amorphous ternary oxide containing gallium and zinc in a mole ratio of 1 to 2, Zn atom (bonded to 4 O; 3.76 Å from the defect) at an O vacancy (charge +2; the missing O was bonded to 1 Ga and 3 Zn; nearest metals Zn at 2.1 Å, Zn at 2.3 Å, Zn at 2.5 Å, Ga at 3.1 Å and Zn at 3.3 Å)
functional: r²SCAN
remark: not checked against measurements; a learned potential made the glass; includes a lasting rearrangement of the glass; without the cell's charged background, about 0.2 eV higher per unit of positive charge; with the core hole its sign may differ
initial-state Zn 1s core-level binding energy shift relative to the Zn average in the defect-free film: -0.22 eV
defect-induced initial-state shift in the Zn 1s binding energy of the same atom: 0.20 eV